Calculated properties

r2SCAN meta-GGA predicts that Ba2SrO3 (Immm) has a mean on site force constant (Ba) of 93 N/m, a mean on site force constant (Sr) of 98 N/m and a mean on site force constant (O) of 64 N/m.
r2SCAN meta-GGA gives ZrTi2Ga4 (I4/mmm) a rms displacement at 298 K (Zr, c) of 0.091 Å, a rms displacement at 298 K (Zr, perpendicular to c) of 0.071 Å, a rms displacement at 298 K (Ti, c) of 0.064 Å, a rms displacement at 298 K (Ti, perpendicular to c) of 0.072 Å, a rms displacement at 298 K (Ga, c) of 0.103 Å and a rms displacement at 298 K (Ga, perpendicular to c) of 0.071 Å.